Computed values

MACE-MPA-0 (machine-learned potential) gives orthorhombic ordered NiGe₀.₅Si₀.₅ [Pmc2₁] (+2.4% biaxial strain in the (001) plane) an E_strain of 8.024 meV atom⁻¹ and an average in-plane stress (tensile positive) of 4.030 GPa.

PBE+D2 gives monoclinic indium germanate (+3.6% biaxial strain in the (010) plane) a calculated band gap of 1.53 eV. Experiment gives unstrained In2Ge2O7 (C2/m) a band gap of 4.43 eV.